reactant complex of the gas-phase ligand exchange MoH2(EtCp)2 + Zn(C2H5)2 → MoH(C2H5)(EtCp)2 + ZnH(C2H5), spin multiplicity 1 | ωB97X-D3(BJ) | entropy difference ΔS vs. free reactants (298 K, 1 bar) -211.4 J/(mol K) | additional inter-reactant Mo–Zn bond distance 3.01 Å | Mayer bond order of the additional Mo–Zn bond between the two reactants 0.23 | additional inter-reactant H–Zn bond distance 2.07 Å | Mayer bond order of the additional H–Zn bond between the two reactants 0.12 | Hirshfeld partial charge summed over the first reactant's atoms 0.25 e
product complex of the vapor-phase ligand redistribution Ta(CH₃O)₅ + Zn(C₂H₅)₂ → Ta(C₂H₅)(CH₃O)₄ + Zn(C₂H₅)(CH₃O), spin multiplicity 1 | ωB97X-D3(BJ) | entropy difference ΔS vs. free reactants (298 K, 1 bar) -210.2 J/(mol K) | O···Zn separation in the shorter of the additional bonds joining the reactants 2.08 Å | Mayer bond order of the shorter additional O-Zn bond between the two reactants 0.29 | oxygen–zinc interatomic distance (longer additional reactant–reactant bond) 2.10 Å | bond order (Mayer) of the longer extra oxygen–zinc bond joining the two reactants 0.28 | Hirshfeld partial charge summed over the first reactant's atoms -0.02 e
the reactant complex of the gas-phase protolysis Pt(CH3)CpF2 + HF → PtCpF3 + CH4, singlet | ωB97X-D3(BJ) | entropy difference ΔS vs. free reactants (298 K, 1 bar) -129.2 J/(mol K) | additional inter-reactant F–H bond distance 1.49 Å | Mayer bond order of the additional F–H bond between the two reactants 0.16 | Hirshfeld partial charge summed over the first reactant's atoms 0.16 e
pre-reactive complex for the protonolysis reaction WO(OH)₂Cl₂ + H₂O → WO(OH)₃Cl + HCl in the gas phase, spin multiplicity 1 | ωB97X-D3(BJ) | entropy difference ΔS vs. free reactants (298 K, 1 bar) -136.2 J/(mol K) | Hirshfeld partial charge summed over the first reactant's atoms -0.18 e
product complex of the vapor-phase ligand redistribution Co(CH₂CHCH₂)(CO)₃ + SiCl₄ → CoCl(CO)₃ + SiCl₃CH₂CHCH₂, spin multiplicity 1 | ωB97X-D3(BJ) (ωB97X-V for some structures) | entropy difference ΔS vs. free reactants (298 K, 1 bar) -155.8 J/(mol K)
prereaction complex for the ligand exchange SiH₂ClCH₃(g) + BH₃(g) → SiH₃Cl(g) + BH₂CH₃(g), spin multiplicity 1 | ωB97X-D3(BJ) | entropy difference ΔS vs. free reactants (298 K, 1 bar) -137.6 J/(mol K) | additional inter-reactant Si–B bond distance 2.15 Å | Mayer bond order of the additional Si–B bond between the two reactants 0.37 | additional inter-reactant H–B bond distance 1.29 Å | Mayer bond order of the additional H–B bond between the two reactants 0.45 | Hirshfeld partial charge summed over the first reactant's atoms 0.17 e
pre-reaction complex of the gas-phase protolysis VCl₄ + (CH₃)₃CNH₂ → V((CH₃)₃CNH)Cl₃ + HCl, doublet state | ωB97X-D3(BJ) | entropy difference ΔS vs. free reactants (298 K, 1 bar) -166.3 J/(mol K) | Hirshfeld partial charge summed over the first reactant's atoms -0.23 e | total spin population on the atoms of the first reactant 1.00
product complex of the gas-phase ligand exchange BHBr2 + BH3 → BH2Br + BH2Br, spin multiplicity 1 | ωB97X-D3(BJ) | entropy difference ΔS vs. free reactants (298 K, 1 bar) -154.2 J/(mol K) | B-B bond length for the extra bond linking the two reactants 1.76 Å | Mayer BO of the additional intermolecular B-B bond between the reactants 0.39 | additional inter-reactant B–H bond distance 1.32 Å | Mayer bond order of the additional B–H bond between the two reactants 0.48 | Hirshfeld partial charge summed over the first reactant's atoms -0.03 e
reactant complex of the gas-phase ligand exchange Sn(N(CH3)2)4 + Al(CH3)3 → Sn(N(CH3)2)3(CH3) + Al(N(CH3)2)(CH3)2, spin multiplicity 1 | ωB97X-D3(BJ) | entropy difference ΔS vs. free reactants (298 K, 1 bar) -206.0 J/(mol K) | Hirshfeld partial charge summed over the first reactant's atoms 0.32 e
RC of the gas-phase abstraction step O + Al(N(CH₃)₂)3 → OH + Al(CH₃NCH₂)(N(CH₃)₂)2, on the triplet surface | ωB97X-D3(BJ) | entropy difference ΔS vs. free reactants (298 K, 1 bar) -111.4 J/(mol K) | additional inter-reactant Al–O bond distance 1.77 Å | Mayer bond order of the additional Al–O bond between the two reactants 1.08 | Hirshfeld partial charge summed over the first reactant's atoms 0.32 e | total spin population on the atoms of the first reactant 1.09
post-reactive complex in the gas-phase reaction of ReF₆ with N₂H₄ to give Re(NH₂NH)F₅ and HF, doublet state | ωB97X-D3(BJ) (remark: spin-contaminated) | entropy difference ΔS vs. free reactants (298 K, 1 bar) -131.1 J/(mol K) | Hirshfeld partial charge summed over the first reactant's atoms -0.52 e | total spin population on the atoms of the first reactant 1.72
product complex of the gas-phase abstraction Ru(C6H6)(chd) + F → Ru(cyclo[CH2CHCHCHCHCH])(C6H6) + HF, doublet; chd: 1,3-cyclohexadiene | ωB97X-D3(BJ) | entropy difference ΔS vs. free reactants (298 K, 1 bar) -101.7 J/(mol K) | Hirshfeld partial charge summed over the first reactant's atoms 0.23 e | total spin population on the atoms of the first reactant 1.00
reactant complex of the gas-phase oxidative addition Cu(acac) + HCl → CuH(acac)Cl, singlet; acac: acetylacetonate | ωB97X-D3(BJ) | entropy difference ΔS vs. free reactants (298 K, 1 bar) -124.0 J/(mol K) | Hirshfeld partial charge summed over the first reactant's atoms -0.12 e
pre-reactive complex for the protonolysis reaction Ti(NH₂)₃Cl + NH₃ → Ti(NH₂)₄ + HCl in the gas phase, spin multiplicity 1 | ωB97X-D3(BJ) | entropy difference ΔS vs. free reactants (298 K, 1 bar) -137.3 J/(mol K) | Hirshfeld partial charge summed over the first reactant's atoms -0.23 e
product complex of the vapor-phase ligand redistribution Hf(CH₃)I₃ + Al(CH₃)₃ → Hf(CH₃)₂I₂ + Al(CH₃)₂I, spin multiplicity 1 | ωB97X-D3(BJ) | entropy difference ΔS vs. free reactants (298 K, 1 bar) -194.3 J/(mol K) | additional inter-reactant Hf–Al bond distance 2.81 Å | Mayer bond order of the additional Hf–Al bond between the two reactants 0.18 | additional inter-reactant Hf–C bond distance 2.61 Å | Mayer bond order of the additional Hf–C bond between the two reactants 0.36 | Hirshfeld partial charge summed over the first reactant's atoms -0.07 e
product complex of the gas-phase abstraction Rh(Me-amd)(CO)2 + O → Rh(CH3NC(CH3)NCH2)(CO)2 + OH, triplet; Me-amd: N,N'-dimethylacetamidinate | ωB97X-D3(BJ) | entropy difference ΔS vs. free reactants (298 K, 1 bar) -98.2 J/(mol K) | additional inter-reactant Rh–O bond distance 2.06 Å | Mayer bond order of the additional Rh–O bond between the two reactants 0.81 | Hirshfeld partial charge summed over the first reactant's atoms 0.46 e | total spin population on the atoms of the first reactant 1.78
the reactant complex of the gas-phase ligand exchange Hf(N(CH3)2)4 + Zn(C2H5)2 → Hf(N(CH3)2)3(C2H5) + Zn(N(CH3)2)(C2H5), singlet | ωB97X-D3(BJ) | entropy difference ΔS vs. free reactants (298 K, 1 bar) -210.2 J/(mol K) | Hirshfeld partial charge summed over the first reactant's atoms 0.13 e
product complex of the gas-phase oxygen transfer Mo(CH2CHCHCH2)2 + N2O → MoO(CH2CHCHCH2)2 + N2, on the triplet surface | ωB97X-D3(BJ) | entropy difference ΔS vs. free reactants (298 K, 1 bar) -97.0 J/(mol K) | Hirshfeld partial charge summed over the first reactant's atoms 0.38 e | total spin population on the atoms of the first reactant 1.75
reactant complex of the gas-phase ligand exchange MoCp2Cl2 + BH3 → MoHCp2Cl + BH2Cl, spin multiplicity 1 | ωB97X-D3(BJ) | entropy difference ΔS vs. free reactants (298 K, 1 bar) -154.0 J/(mol K) | Hirshfeld partial charge summed over the first reactant's atoms 0.40 e
the reactant complex of the gas-phase abstraction Sb(N(CH3)2)3 + NH2 → Sb(CH3NCH2)(N(CH3)2)2 + NH3, doublet | ωB97X-D3(BJ) | entropy difference ΔS vs. free reactants (298 K, 1 bar) -118.9 J/(mol K) | additional inter-reactant Sb–N bond distance 2.03 Å | Mayer bond order of the additional Sb–N bond between the two reactants 0.97 | Hirshfeld partial charge summed over the first reactant's atoms 0.17 e | total spin population on the atoms of the first reactant 1.00
product complex of the gas-phase abstraction TaH3Cp2 + Cl → TaH2Cp2 + HCl, doublet state | ωB97X-D3(BJ) | entropy difference ΔS vs. free reactants (298 K, 1 bar) -98.7 J/(mol K) | Hirshfeld partial charge summed over the first reactant's atoms 0.20 e | total spin population on the atoms of the first reactant 0.99
ligand-exchange intermediate for RuHF₄(g) + BH₃(g) → RuH₂F₃(g) + BH₂F(g), quartet, with both the old and the new bonds | ωB97X-D3(BJ) | entropy difference ΔS vs. free reactants (298 K, 1 bar) -146.6 J/(mol K) | additional inter-reactant Ru–B bond distance 2.51 Å | Mayer bond order of the additional Ru–B bond between the two reactants 0.21 | Hirshfeld partial charge summed over the first reactant's atoms 0.10 e | total spin population on the atoms of the first reactant 2.80
RC of the gas-phase abstraction step Cl + Sc(N(CH₃)₂)3 → HCl + Sc(CH₃NCH₂)(N(CH₃)₂)2, doublet state | ωB97X-D3(BJ) | entropy difference ΔS vs. free reactants (298 K, 1 bar) -107.3 J/(mol K) | additional inter-reactant Sc–Cl bond distance 2.37 Å | Mayer bond order of the additional Sc–Cl bond between the two reactants 0.95 | Hirshfeld partial charge summed over the first reactant's atoms 0.34 e | total spin population on the atoms of the first reactant 1.00
reactant complex of the gas-phase reaction Hf(CH3CH(CH3)O)4 + SiH3NHSiH3 → Hf(CH3CH(CH3)O)3(N(SiH3)2) + CH3CH(CH3)OH, singlet; second reactant: a molecular model of an imide bridge; surface modeled: silicon nitride | ωB97X-D3(BJ) | entropy difference ΔS vs. free reactants (298 K, 1 bar) -240.5 J/(mol K) | Hirshfeld partial charge summed over the first reactant's atoms -0.07 e